Computed values

Within HSE06@PBE, KCl [#194] is found to have a calculated band gap Eg of 5.97 eV. In experiments on KCl (rocksalt, Fm-3m), the band gap is 8.6 eV (80 K, direct, Γ15(3/2)-Γ1 interband threshold, optical absorption).